Calculated properties

Formula, Case, Functional, Remark, Result
"dried amorphous SiO2, with strained, exposed Si and 1.4 free OH per nm²", "C atom (bonded to O and Co; one of 2 alike) of intact adsorbed CoCp(CO)2, coverage 0.69 per nm²", r2SCAN ΔSCF on r2SCAN+rVV10 geometries, "its lab check passed, but had no case like this; one small patch, and a learned potential made the glass; the surface is metastable, as it has a lower form; at best metastable, as a reacted form is lower; less sure, as electrons probably drifted into a level that the hole pulls down", "C 1s core-level binding energy (CLBE, from the surface's pre-adsorption vacuum level, aligned to one measured peak) 293.99 eV"
"Si(100)-(2×1), with one H on each dimer atom", "C atom (in C7H9Mn; bonded to 2 H and 2 C) of the adsorbed product of the step Si-H* + Mn(EtCp)2 → Si-Mn(EtCp)* + EtCpH, coverage 0.85 per nm²", PBEsol ΔSCF on r2SCAN+rVV10 geometries, "its lab check passed, but had no case like this; the product may have lower forms", "C 1s core-level binding energy (CLBE, from the surface's pre-adsorption vacuum level, aligned to one measured peak) 290.02 eV"
clean C54 TiSi2(001) surface, "C atom (bonded to 3 H and C; one of 3 alike) of intact adsorbed SiH3(NiPr2), coverage 0.64 per nm²", PBEsol ΔSCF on r2SCAN+rVV10 geometries, "its lab check passed, but had no case like this; the thin slab distorts; the surface is metastable, as it has a lower form; a bond of the surface opens; the hole is probably overscreened in this small cell; a charge-transfer final state, so the main line may lie higher", "C 1s core-level binding energy (CLBE, Fermi-level reference, aligned to one measured peak) 285.01 eV"
clean Mo(110) surface, "C atom (bonded to 3 H and C) of intact adsorbed BuPO3H2, coverage 0.65 per nm²", RPBE ΔSCF on r2SCAN+rVV10 geometries, "its lab check passed, but had no case like this", "C 1s core-level binding energy (CLBE, Fermi-level reference, aligned to one measured peak) 284.77 eV"
"TiO2(110) (rutile, clean surface)", "C atom (in CH3; bonded to 3 H, and to Ti of the surface) of the adsorbed product of the step InMe3 → InMe2* + Me*, coverage 0.87 per nm²", HSE06 ΔSCF on r2SCAN+rVV10 geometries, "its lab check passed, but had no case like this; the product may have lower forms", "C 1s core-level binding energy (CLBE, from the surface's pre-adsorption vacuum level, aligned to one measured peak) 288.68 eV"
clean Pt(111) surface, "C atom (in C9H15Pt; bonded to 3 C and Pt) of the adsorbed product of the step Pt(MeCp)Me3 → C9H15Pt* + H* (Pt(MeCp)Me3 dissociates at a C-H bond of the ring's methyl), coverage 0.94 per nm²", r2SCAN ΔSCF on r2SCAN+rVV10 geometries, "its lab check passed, but had no case like this; the program warned about the relaxation's electronic state; the product may have lower forms", "C 1s core-level binding energy (CLBE, Fermi-level reference, aligned to one measured peak) 284.60 eV"
bare Cu(111), "C atom (bonded to 3 H and C; one of 6 alike) of intact adsorbed W(NtBu)2(NMe2)2, coverage 0.67 per nm²", PBEsol ΔSCF on r2SCAN+rVV10 geometries, "its lab check passed, but had no case like this; the hole is probably overscreened in this small cell; a charge-transfer final state, so the main line may lie higher", "C 1s core-level binding energy (CLBE, Fermi-level reference, aligned to one measured peak) 285.18 eV"
"hydroxylated rutile SnO2(110) (OH_t 4.7 nm⁻², OH_br 4.7 nm⁻²)", "C atom (in C4H12N2Sn; bonded to 3 H and N; one of 4 alike) of the adsorbed product of the step O-H* + O-Sn(NMe2)3* → (O)2Sn(NMe2)2* + HNMe2 (earlier: Sn(NMe2)4 binds at O-H and loses NMe2 as HNMe2), coverage 0.78 per nm²", HSE06 ΔSCF on r2SCAN+rVV10 geometries, "its lab check passed, but had no case like this; the product may have lower forms", "C 1s core-level binding energy (CLBE, from the surface's pre-adsorption vacuum level, aligned to one measured peak) 291.29 eV"
amorphous Al2O3 bearing 7.2 OH groups per square nanometer, "C atom (bonded to H and 2 C) of intact adsorbed 2,2,6,6-tetramethyl-3,5-heptanedione (enol), coverage 0.45 per nm²", PBEsol ΔSCF on r2SCAN+rVV10 geometries, "its lab check passed, but had no case like this; one small patch, and a learned potential made the glass; the surface is metastable, as it has a lower form", "C 1s core-level binding energy (CLBE, from the surface's pre-adsorption vacuum level, aligned to one measured peak) 290.08 eV"
clean Pd(111) surface, "C atom (bonded to O and Mo; one of 3 alike) of intact adsorbed Mo(CO)6, coverage 0.95 per nm²", PBEsol ΔSCF on r2SCAN+rVV10 geometries, "its lab check passed, but had no case like this; at best metastable, as a reacted form is lower", "C 1s core-level binding energy (CLBE, Fermi-level reference, aligned to one measured peak) 285.80 eV"
clean (110)-oriented In0.5Ga0.5As surface, "C atom (bonded to O and 2 C; one of 2 alike) of intact adsorbed acetylacetone (enol), coverage 0.69 per nm²", r2SCAN ΔSCF on r2SCAN+rVV10 geometries, "its lab check passed, but had no case like this; the alloy is an ordered stand-in; less sure, as electrons probably drifted into a level that the hole pulls down", "C 1s core-level binding energy (CLBE, from the surface's pre-adsorption vacuum level, aligned to one measured peak) 291.79 eV"
clean β-Ga2O3(010) surface, "C atom (bonded to 3 H and C; C-C 1.49 Å) of intact adsorbed acetylacetone (enol), coverage 0.73 per nm²", PBEsol ΔSCF on r2SCAN+rVV10 geometries, "its lab check passed, but had no case like this; the surface is metastable, as it has a lower form; at best metastable, as a reacted form is lower; a bond of the surface opens", "C 1s core-level binding energy (CLBE, from the surface's pre-adsorption vacuum level, aligned to one measured peak) 290.76 eV"
clean m-HfO2(-111), "C atom (bonded to 3 H and N; C-N 1.45 Å; one of 9 alike) of intact adsorbed Ta(NMe2)5, coverage 0.76 per nm²", HSE06 ΔSCF on r2SCAN+rVV10 geometries, "its lab check passed, but had no case like this; partly dissociated, with a bond stretched by over 18%", "C 1s core-level binding energy (CLBE, from the surface's pre-adsorption vacuum level, aligned to one measured peak) 290.82 eV"
hydroxylated wurtzite ZnO(0001) with a bridging OH density of 5.6 × 10¹⁴ cm⁻², "C atom (bonded to 2 H, C and Zn) of intact adsorbed ZnEt2, coverage 0.92 per nm²", HSE06 ΔSCF on r2SCAN+rVV10 geometries, "its lab check passed, but had no case like this; the slab has an unscreened polarization field; the slab's own field lowers the top's lines by roughly 0.2 eV against the substrate's; at best metastable, as a reacted form is lower; a bond of the surface opens", "C 1s core-level binding energy (CLBE, from the surface's pre-adsorption vacuum level, aligned to one measured peak) 287.24 eV"
"Ru(0001), with a full layer of H in fcc hollows", "C atom (bonded to 3 H and N; one of 3 alike) of intact adsorbed AlH3(NMe3), coverage 0.99 per nm²", RPBE ΔSCF on r2SCAN+rVV10 geometries, "its lab check passed, but had no case like this; the hole is probably overscreened in this small cell; a charge-transfer final state, so the main line may lie higher", "C 1s core-level binding energy (CLBE, Fermi-level reference, aligned to one measured peak) 286.98 eV"
clean Ir(111) surface, "C atom (in C2H6Al; bonded to 3 H and Al) of the adsorbed product of the step AlHMe2 → AlMe2* + H*, coverage 0.98 per nm²", r2SCAN ΔSCF on r2SCAN+rVV10 geometries, "its lab check passed, but had no case like this; the product may have lower forms", "C 1s core-level binding energy (CLBE, Fermi-level reference, aligned to one measured peak) 283.23 eV"
clean (10-10)-oriented GaN surface, "C atom (bonded to 2 H and C, and to N of the surface) of intact adsorbed C2H4, coverage 1.01 per nm²", PBEsol ΔSCF on r2SCAN+rVV10 geometries, "its lab check passed, but had no case like this", "C 1s core-level binding energy (CLBE, from the surface's pre-adsorption vacuum level, aligned to one measured peak) 290.31 eV"
"Si0.5Ge0.5(100) surface with OH bound to the Si atom and H to the Ge atom of each dimer, on alternating sides of the row", "C atom (in C2H5Zn; bonded to 3 H and C) of the adsorbed product of the step O-H* + ZnEt2 → O-ZnEt* + C2H6, coverage 0.82 per nm²", HSE06 ΔSCF on r2SCAN+rVV10 geometries, "its lab check passed, but had no case like this; one random arrangement of the alloy; the product may have lower forms", "C 1s core-level binding energy (CLBE, from the surface's pre-adsorption vacuum level, aligned to one measured peak) 289.73 eV"
"bare NiSi(010), in the setting Pnma, whose b is the shortest axis", "C atom (bonded to 3 H and C) of intact adsorbed BuSH, coverage 0.89 per nm²", r2SCAN ΔSCF on r2SCAN+rVV10 geometries, "its lab check passed, but had no case like this; the thin slab distorts; the surface is metastable, as it has a lower form; at best metastable, as a reacted form is lower; the hole is probably overscreened in this small cell", "C 1s core-level binding energy (CLBE, Fermi-level reference, aligned to one measured peak) 284.75 eV"
clean Ta(110) surface, "C atom (in C5H5; bonded to H and 2 C, and to 2 Ta of the surface; one of 4 alike) of the adsorbed product of the step RuCp2 → Ru(C5H5)* + C5H5*, coverage 0.81 per nm²", r2SCAN ΔSCF on r2SCAN+rVV10 geometries, "its lab check passed, but had no case like this; the product may have lower forms", "C 1s core-level binding energy (CLBE, Fermi-level reference, aligned to one measured peak) 284.06 eV"
clean W(110) surface, "C atom (bonded to H and 2 C, and to W of the surface; one of 2 alike) of intact adsorbed (benzene)(1,3-cyclohexadiene)ruthenium, coverage 0.88 per nm²", RPBE ΔSCF on r2SCAN+rVV10 geometries, "its lab check passed, but had no case like this; partly dissociated, with a bond stretched by over 18%", "C 1s core-level binding energy (CLBE, Fermi-level reference, aligned to one measured peak) 283.70 eV"
"hydroxylated monoclinic ZrO2(-111), with 4.5 bridging OH per nm²", "C atom (bonded to H, 2 C and Ru; one of 4 alike) of intact adsorbed tricarbonyl(1,3-cyclohexadiene)ruthenium, coverage 0.75 per nm²", HSE06 ΔSCF on r2SCAN+rVV10 geometries, "its lab check passed, but had no case like this", "C 1s core-level binding energy (CLBE, from the surface's pre-adsorption vacuum level, aligned to one measured peak) 289.70 eV"
clean β-Si3N4(0001) surface, "C atom (in C5MoO5; bonded to O and Mo, and to N of the surface; C-O 1.35 Å, C-Mo 2.46 Å, C-surface N 1.33 Å) of reacted Mo(CO)6 (split into C5MoO5 (on N and Si) and CO (on N and Si)), coverage 0.67 per nm²", r2SCAN ΔSCF on r2SCAN+rVV10 geometries, "its lab check passed, but had no case like this; the surface is metastable, as it has a lower form; other products may be lower; less sure, as electrons probably drifted into a level that the hole pulls down", "C 1s core-level binding energy (CLBE, from the surface's pre-adsorption vacuum level, aligned to one measured peak) 292.38 eV"
clean (111)-oriented Cu2O surface, "C atom (in C2H5; bonded to 3 H and C) of reacted AlEt3 (split into C4H10Al (on Cu and O) and C2H5O (with O from the slab, with no bond to the surface)), coverage 0.81 per nm²", r2SCAN ΔSCF on r2SCAN+rVV10 geometries, "its lab check passed, but had no case like this; another termination may be more stable; the surface is metastable, as it has a lower form; other products may be lower", "C 1s core-level binding energy (CLBE, from the surface's pre-adsorption vacuum level, aligned to one measured peak) 290.00 eV"